First-principles data

r2SCAN predicts that BAs (space group F4̄3m) (constant hydrostatic P = −2 GPa, tension ∥ [111], other σij relaxed, σ and ε referenced to the state under P alone) has a shortest B-As distance (among the unstrained crystal's neighbours, at the highest stress) of 2.09 Å and a longest B-As distance (among the unstrained crystal's neighbours, at the highest stress) of 2.41 Å.